DFT results

| Compound | Symmetry | Method | Result |
|---|---|---|---|
| Ba<sub>2</sub>Ga<sub>2</sub>SnGeSb<sub>6</sub> | Pm, No. 6 | r²SCAN | mean distance from Sn to its 6 nearest neighbours 3.195 Å; mean distance from Ge to its 6 nearest neighbours 3.107 Å |
| V<sub>2</sub>SnPtS<sub>7</sub>Te | Cm, No. 8 | r²SCAN | mean distance from Sn to its 6 nearest neighbours 2.632 Å; mean distance from V to its 6 nearest neighbours 2.459 Å |
| SnSi<sub>3</sub>O<sub>8</sub> | Immm, No. 71 | GGA-PBEsol | mean distance from Sn to its 6 nearest neighbours 1.998 Å |
| HfMoSn<sub>2</sub>Se<sub>8</sub> | C2/m, No. 12 | r2SCAN+rVV10 | mean distance from Sn to its 6 nearest neighbours 2.716 Å |
| Co<sub>2</sub>Ni<sub>2</sub>InSnSb<sub>2</sub> | Pmm2, No. 25 | r²SCAN | mean distance from Sn to its 6 nearest neighbours 2.572 Å |
| Sn<sub>3</sub>SiO<sub>8</sub> | Immm, No. 71 | GGA-PBEsol | mean distance from Sn to its 6 nearest neighbours 2.059 Å |
| SnPbGe10S2Se10 | Cm | r²SCAN | mean distance from Sn to its 6 nearest neighbours 3.028 Å; mean distance from Pb to its 6 nearest neighbours 3.044 Å |
| VSn<sub>2</sub>O<sub>6</sub> | C2/m, No. 12 | r²SCAN | mean distance from Sn to its 6 nearest neighbours 2.072 Å; mean distance from V to its 6 nearest neighbours 1.948 Å |
| Ge<sub>2</sub>SnSiO<sub>8</sub> | P-1, No. 2 | r²SCAN | mean distance from Sn to its 6 nearest neighbours 2.027 Å |
| Sn4HgSe5 | C2/m | r²SCAN | mean distance from Sn to its 6 nearest neighbours 2.992 Å |
| ZrSnS<sub>4</sub> | Cm, No. 8 | r2SCAN+D3(BJ) | mean distance from Sn to its 6 nearest neighbours 2.571 Å; mean distance from Zr to its 6 nearest neighbours 2.577 Å |
| Cs<sub>2</sub>K<sub>2</sub>SnGeF<sub>12</sub> | C2, No. 5 | r²SCAN | mean distance from Sn to its 6 nearest neighbours 1.984 Å; mean distance from Ge to its 6 nearest neighbours 1.816 Å |